Computed values

According to DFT-r2SCAN, monoclinic SmHS2 (P2_1/m) has an average volume per atom of 20 Å^3/atom.
At the DFT-HSE06 level, rhombohedral Na2TiTeO6 (R3) shows a calculated E_gap of 4.5 eV.
At the r2SCAN+U+rVV10 level, Ni(OH)3·H2O (Pc) shows a magnetic moment of 0.1 μB/atom.
According to DFT-r2SCAN, monoclinic AsPS4 (Cc) has an average volume per atom of 30 Å^3/atom.
At the r2SCAN+U level, KCoF4 (Pnma) shows a magnetic moment of 0.0 μB/atom.
According to r2SCAN+U, rhombohedral GaMoO3 (R-3) has a magnetic moment of 0.0 μB/atom.
According to r2SCAN+rVV10, rhombohedral CsGdSe2 (R-3m) has an average volume per atom of 33 Å^3/atom.
According to DFT-r2SCAN, Na5Cr2Nb3O10 (P-6m2) has an average volume per atom of 11 Å^3/atom.
At the DFT (HSE06) level, rhodochrosite (manganese(II) carbonate) (R-3c) shows a HSE06 starting-point band gap for G0W0 of 5.41 eV.
At the r2SCAN+rVV10 level, tetragonal MgCrAs (P4/nmm) shows a magnetic moment of 0.0 μB/atom.
At the DFT-r2SCAN level, CeNi2As2 (I4/mmm) shows a ρ of 8.08 g/cm3, a decomposition energy (negative if stable) of 31 meV/atom, an energy of cohesion of 4.67 eV atom⁻¹ and an electronic density of states at the Fermi level N(EF) of 0.39 per eV per atom.
According to r2SCAN+rVV10, GdBe13 (Fm-3c) has an enthalpy of formation of -0.2 eV atom⁻¹.
At the r2SCAN+U level, Mn4NF5 (C2) shows a calculated E_gap of 1.8 eV.
According to DFT-r2SCAN, orthorhombic Na3CdO(PO4) (Pna2_1) has an average volume per atom of 13 Å^3/atom.
According to DFT-r2SCAN, trigonal Ni9Sn (P-3m1) (remark: the magnetic order is undecided) has a site magnetic moment (max.) of 0.85 μB, a saturation magnetic polarisation Js of 0.00 T, a magnitude of the spin polarization at the Fermi level of 0.0 % and an energy change from FM to the most stable non-FM ordering of -2 meV per magnetic atom.
According to DFT-PBE, vacancy-ordered double perovskite rubidium hexachlorotitanate has a calculated E_gap of 2.2 eV.
According to r2SCAN+U, TiVO4 (Cm) has a magnetic moment of 0.2 μB/atom.
According to DFT-r2SCAN, tetragonal Sr3Ag2Zn4Ge6 (I4/mmm) has a magnetic moment of 0.0 μB/atom.
According to DFT-r2SCAN, monoclinic Na3NiSbO5 (C2/m) (remark: the magnetic order is undecided) has a site magnetic moment (max.) of 1.64 μB, a saturation magnetic polarisation Js of 0.00 T and an energy change from FM to the most stable non-FM ordering of 0.0 meV per magnetic atom.
According to r2SCAN+U, monoclinic Na2NiPdF6 (P2_1/c) has a site magnetic moment (max.) of 1.74 μB, a saturation magnetic polarisation Js of 0.00 T and an energy change from FM to the most stable non-FM ordering of -14 meV per magnetic atom.
At the r2SCAN+U+rVV10 level, AgFeOBr2 (P21/c) shows a calculated minimum vertical gap between the valence and conduction bands of 0.31 eV.
According to DFT-HSE06, Cs2Ag2ZnP2 (C2/m) has an average volume per atom of 37 Å^3/atom.
At the DFT-HSE06 level, orthorhombic Ba2Lu2O5 (Pbam) shows a calculated E_gap of 4.3 eV.
At the DFT-r2SCAN level, KCuZnTe2 (Cccm) shows an enthalpy of formation of -0.6 eV atom⁻¹.